DFT results

According to GGA-PBE, V₂CN (110) (P4/mmm, no. 123) (8.3 Å film) has a surface energy σ of 1.10 J m⁻².

At the PET-OMat-S (machine-learned potential) level, FeNi (112̄0) (R3̄m, no. 166) (7.4 Å film) shows a surface energy σ of 2.34 J m⁻².